[PBEsol+D3(BJ)] trigonal CsKSeTe (P3m1) (remark: doubtful: it includes the strain energy of another functional's geometry): formation energy from the elements = -0.95 eV per atom
[WC] monoclinic MgO₁₆P₄Si₂Zn (C2/m) (remark: doubtful: it includes the strain energy of another functional's geometry): formation energy from the elements = -2.29 eV per atom
[r2SCAN] orthorhombic HLiSe (Pmc2₁): formation energy from the elements = -0.74 eV per atom
[PBEsol] rhombohedral CPbSi₈ (R3m): cell volume per atom = 19.5 Å3/atom